Computed values

an As dangling bond (backed by two Ga and one Al) with O in place of the As near the interface of Al2O3 on As-terminated GaAs(001), 1.0 Å into the GaAs from interface 2, the lower As-terminated (001) face of GaAs against Al2O3 | HSE06 (remark: one site in one model; not checked against measurements) | passivation reaction energy (negative if exothermic) exchanging atoms with O2 molecules and grey As (Fermi level at mid-gap of GaAs) -1.58 eV